HISS predicts that Si on Hf's site near the interface of monoclinic HfO2(001) on amorphous SiO2 (1.3 Å into the monoclinic HfO2 from interface 1, at a site bonded to 7 O) (remark: one site in one model; the same calculation in HSE06 missed its lab check) has an effective correlation energy U_eff at charge state 0 of 4.76 eV and an effective correlation energy U_eff at charge state -1 of -0.56 eV.
DFT-r2SCAN gives Re on Cd's site in zinc-blende CdTe (F-43m) (net spin 0 μB at charge +1 and 1 μB at charge 0, in a metastable form at charge 0) (remark: a lower electronic state was found; this method missed its lab check) a (+1/0) CTL above the VBM of 1.09 eV and a (+1/0) CTL below the CBM of 0.08 eV.
rev-vdW-DF2 predicts that SiH2Cl2 adsorbed on Si-terminated NbSi2(10-12) precovered with 9.1 Cl per nm² (1.53 nm² cell) (remark: this method missed its lab check on clean surfaces; the surface itself rearranges; the layer rearranges into a lower form than its reference; an adsorbed state may be short-lived; it may split as it lands; the layer has a lower arrangement that the search missed; the search may have missed a lower arrangement of the layer; may include a further rebuilding of the surface) has an adsorption energy E_ads (negative = bound) of -0.36 eV.
optB88-vdW//rev-vdW-DF2 predicts that the reaction Mo(PF3)* → Mo* + PF3* on Si-terminated hexagonal MoSi2(10-11) (remark: the same calculation in rev-vdW-DF2 missed its lab check; only an estimate, as no saddle converged) has an ETS − EIS, with the adsorbed reactant as initial state of 1.11 eV.
DFT-r2SCAN predicts that polar orthorhombic (Pca21) Hf0.5Zr0.5O2 with Ta on 12.5% of the cation sites and N on 6.25% of the anion sites (stress-free, one quasi-random Hf14Zr14Ta4O60N4 cell, uniform polarization reversal with the polar and spacer layers swapping roles) (remark: the same calculation in r2SCAN+rVV10 missed its lab check; another path to the same state is lower; real films switch at far lower fields) has an Ec (intrinsic, max. path slope, forward) of 14.0 MV/cm and a backward intrinsic coercive field (maximum-slope estimate from the switching path) of 9.6 MV/cm.
ωB97M-V/SMD//B3LYP-D4 predicts that cleavage of the Ge-Ge linkage in Ge(OGeH3)3-GeH3, a cluster model of Ge beneath its native oxide, by aqueous HF2⁻ (3 further explicit waters, etchant at 1 mol/L, associative path) (remark: this method missed its lab check; no saddle was found, so a constrained structure stands in for it) has a ΔG(TS2, Ge–Ge cleavage) vs. separated reactants at 25 °C of 138.9 kJ mol⁻¹.
DFT-r2SCAN predicts that a Zr–O defect pair (Zr_Hf–O_i) in ferroelectric orthorhombic hafnium dioxide (charge 0, at a 3-fold site of O, C1 symmetry, local vibrational mode: the only one, mainly a stretch of O-O) (remark: its lab check passed, but had no case like this) has a ν_harm(¹⁸O) − ν_harm(¹⁶O) for isotopic substitution of the defect O of -28.5 cm-1 and an isotopic shift in harmonic frequency on substituting ¹⁸O for ¹⁶O at a site 1.45 Å from the defect's O of -23.2 cm-1.
DFT-PBEsol gives vacancy-compensated Na-doped zinc-blende ZnO (4.17% of cation sites substituted, 2.08% of O sites vacant) (stress-free, one quasi-random Zn46Na2O47 cell) (remark: not checked against measurements) an energy relative to the wurtzite-type (B4) structure of 15.7 meV per formula unit.
HISS predicts that Zn on Ga's site next to a vacancy of Ga in InGaZnO4 (P2/m) (with its cations ordered, net spin 0 μB at charge -2 and 1 μB at charge -3, in a metastable form at charge -2) (remark: one charge is never the lowest (negative U); may be a broken-symmetry spin state; the pair isn't bound at some charges) has a configuration-coordinate difference ΔQ between the q = -2 and q = -3 equilibrium geometries of 4.37 amu^½ Å and a peak atomic displacement for the -2/-3 charge-state pair of 0.30 Å.
HSE06//r2SCAN+rVV10 gives the removal of one surface atom as H2S(g) on MoS2 nanosheet one layer thick, carrying 5.7 H adatoms per square nanometre (1.40 nm² cell) (remark: not checked against measurements; a rebuilt layer, which a real surface needn't reach; an upper bound) an energy of removal at the most favourable site found, using surface ligands where any are needed of 0.00 eV.
transition-state theory on r2SCAN+rVV10 predicts that the etch step CHF3(g) → CHF2 (on 1 Ni) + F (on 3 Ni) (CHF3 breaking its C-F bond) on adsorbate-free Ni(111) (0.83 nm² cell) (remark: not checked against measurements) has a log10(rate/s⁻¹) per free site, from the gas at 1 Torr and 25 °C of -17.9, a log10(rate/s⁻¹) per free site, from the gas at 1 Torr and 250 °C of -8.7, a log10(rate/s⁻¹) per free site, from the gas at 1 Torr and 600 °C of -3.5, a log10 of the first-order rate constant in s⁻¹ for reaction of the adsorbed reactant at 25 °C of -11.4, a log10 of the first-order rate constant in s⁻¹ for reaction of the adsorbed reactant at 250 °C of -0.9 and a log10 of the first-order rate constant in s⁻¹ for reaction of the adsorbed reactant at 600 °C of 4.8.
r2SCAN+rVV10 predicts that the etch step *AlH2 + *H → AlH3(g) (the Al is an adatom, and takes H from the terrace) on Al(111) whose terrace holds 8.2 H atoms per nm² (1.10 nm² cell) (remark: not checked against measurements; includes a rearrangement of the surface) has a reaction energy with the adsorbed products as the final state of -0.07 eV and a desorption energy (E_des) of the gas-phase product of 0.77 eV.
DFT-r2SCAN gives a Zr–H defect pair (Zr_La–H_i) in hexagonal lanthanum(III) oxide (P-3m1, trigonal) (charge -2) a Bader charge on a single La atom at 4.8 Å from the defect centre of 2.07 e, a Bader charge on a single O atom at 5.1 Å from the defect centre of -1.37 e and a La Bader charge (mean of 2 atoms, 6.3 Å from defect centre) of 2.07 e.
DFT-HSE06 predicts that a vanadium atom occupying an Y lattice site in cubic yttrium(III) oxide (charge -1, spin 3/2, on the Y site with 6 O at a mean 2.28 Å, about S6 symmetry, nucleus: V with 6 O at 2.27 Å, part of the defect and with the most spin) (remark: not checked against measurements) has an eQV_zz/h (⁵¹V) of -0.70 MHz and an EFG asymmetry (Vxx − Vyy)/Vzz of 0.00.
DFT-r2SCAN gives a Ga atom (bonded to 5 O; 3.11 Å from the defect) at interstitial H (charge -1; as H on metal; nearest metals Ga at 1.5 Å, Ga at 1.9 Å, Ga at 2.8 Å, In at 3.0 Å and Ga at 3.1 Å) in amorphous In-Ga oxide (In:Ga = 1:2) (remark: not checked against measurements; a learned potential made the glass; usually not the lowest form at this charge; without the cell's charged background, about 0.2 eV higher per unit of positive charge; with the core hole its sign may differ) an initial-state Ga 1s core-level shift (CLS) from the mean Ga binding energy in the defect-free film of 0.03 eV and an initial-state chemical shift of the Ga 1s XPS binding energy from the same atom's defect-free value of 0.10 eV.
DFT-HSE06 gives an In–Mn defect pair (In_Ga–Mn_Ga) in gallium(III) nitride (charge -1, spin 5/2, about Cs symmetry, nucleus: Ga with 4 N at 1.91 to 1.96 Å, 3.23 Å from the atom with the most spin, mean of 2 alike) (remark: the isotropic part lacks core polarization) an isotropic hyperfine parameter a(⁶⁹Ga) of 8.89 MHz and a ⁶⁹Ga anisotropic hyperfine parameter b (A∥ = a + 2b) of 0.63 MHz.